1. As2In2ORb2 [C2/m], (010)-oriented surface, 10.7 Å slab: r2SCAN E_vac − E_VBM 4.09 eV
2. L12 Fe3Ga, Cd dopant on a Ga site (Cd_Ga), site fraction 1/8: r2SCAN+rVV10 density of states N(E) averaged over approximately EF ± 0.4 eV 0.494 states/eV per atom, spin polarization P close to the Fermi level -50.24 %, total magnetic moment per cell 58.72 μ_B, maximum site-projected spin moment 2.640 μ_B
3. Hf2NNiZn [P4/nmm], (100)-oriented surface, 11.9 Å slab: r2SCAN surface energy 1.74 J m-2
4. PdZn5 [Amm2], (110) surface, 4.6 Å film: r2SCAN surface energy 0.92 J m-2